First-principles data

We ran DFT-PBE on rock-salt ScSb (Fm-3m) (-1% uniaxial strain along [001]) and found that its mean density of states in a window of roughly ±0.2 eV centred on E_F is 0.181 states/eV per atom and its Fermi-surface average of v_F is 7.065 10⁵ m/s.

When SrLaGaO4 (I4mm) (+1.5% biaxial strain in the (110) plane, other dimensions held) is calculated with DFT-PBEsol, the avg. NN distance r_NN is 2.129 Å, the minimum first-shell coordination distance d_min of O is 1.942 Å and the maximum first-shell O–neighbour separation r_max is 2.438 Å.

We ran PBE+D3(BJ) on MoTaS3Se (P-6m2) and found that its V/N is 19 Å^3/atom.

When Ge3C (P3m1) (P = 12 GPa) is calculated with MS2, the mean density of states in a window of roughly ±0.2 eV centred on E_F is 0.188 states/eV per atom.

We ran PET-OMat-S+D3(BJ) (machine-learned potential) on In3Ga5Te3Se5 (P3m1) (+3% (0001) biaxial strain, out-of-plane dimension fixed) and found that its strain-induced change in total energy is 13.67 meV per atom and its ⟨σ_∥⟩ (tension positive) is 2.403 GPa.

We ran DFT-PBE on In2B3N3P2 (Cm) and found that its hole effective mass (harmonic mean over directions) is 0.662 m_0.

When CdGeN2 (P21/c) is calculated with SevenNet-0 (machine-learned potential), the compression modulus is 113 GPa.

When antiperovskite La3InN (Pm-3m) (-3% (001) biaxial strain, out-of-plane dimension fixed) is calculated with DFT-r2SCAN, the minimum optical phonon frequency ω_min at the Γ point (imaginary modes negative) is 76.65 1/cm.

We ran bond-order (force field) on Cd5Se2Te3 (I-4m2) and found that its V/N is 31 Å^3/atom.

We ran WC on SnSiGeC (R3m) and found that its formation enthalpy is 0.4 eV/atom.

When tetragonal CsO2 (I4/mmm) (-3.6% biaxial strain in the (001) plane) is calculated with DFT-PBEsol, the minimum optical phonon frequency ω_min at the Γ point (imaginary modes negative) is 154.4 1/cm.

We ran DFT-r2SCAN on Mn6InO8 (R-3m) and found that its net magnetic moment μ is 1.8 Bohr magnetons per atom.

We ran DFT-r2SCAN on B2 AgF (remark: doubtful) and found that its mean density of states in a window of roughly ±0.2 eV centred on E_F is 0.041 states/eV per atom.

We ran DFT-r2SCAN on NiAs-type MoN (P63/mmc) (-1.2% uniaxial strain along [0001]) and found that its mean density of states in a window of roughly ±0.2 eV centred on E_F is 0.443 states/eV per atom and its Fermi-surface average of v_F is 7.195 10⁵ m/s.

When MgTiO3 (C2/m) is calculated with DFT-PBEsol, the hole effective mass (harmonic mean over directions) is 2.497 m_0.

We ran DFT-PBEsol on KScTi2O6 (I-42m) and found that its formation enthalpy is -3.0 eV/atom.